Computed values

post-perovskite CaIrO3, Sb dopant on an Ir site (SbIr), substituted fraction x = 1/6 by DFT (PBEsol) -> energy of substitution -2.06 eV
P1 Zr1 (R3m, #160), Sb dopant on a P site (SbP) (site 2 of 2), substituted fraction x = 1/14 by r2SCAN meta-GGA -> energy of substitution 2.76 eV
Co1 Hf1 In1 Ir1 (F-43m, #216), Zn dopant on a Co site (ZnCo), substituted fraction x = 1/8 by r2SCAN meta-GGA -> energy of substitution 0.46 eV
Si2 Ta1 (P3_112, #151), vanadium dopant on a Si site, substituted fraction x = 1/18 by vdW-DF-cx (remark: doubtful: it includes the strain energy of another functional's geometry) -> energy of substitution 1.43 eV
Ca2Cu7Al3 (P2/m), Hg substituting for Al (next to 2 Al and 6 Cu), 1 in 6 by PET-OMat-S (machine-learned potential) -> energy of substitution 0.50 eV
kesterite Cu2ZnGeS4 (I-4, #82), Te dopant on a Cu site (TeCu) (site 2 of 2), substituted fraction x = 1/8 by SevenNet-l3i5 (machine-learned potential) (remark: doubtful: the cells may differ in a second way, such as a distortion that only some of them made, so their differences needn't come from the stated change) -> energy of substitution 2.27 eV
Bi1 In1 (P4/nmm, #129), Te dopant on a Bi site (TeBi), substituted fraction x = 1/16 by DFT-LDA (remark: doubtful: it includes the strain energy of another functional's geometry) -> energy of substitution -0.35 eV
Ag2 Sc1 Sr1 (P4/mmm, #123), In dopant on an Ag site (InAg), substituted fraction x = 1/16 by DFT (PBEsol) -> energy of substitution -0.46 eV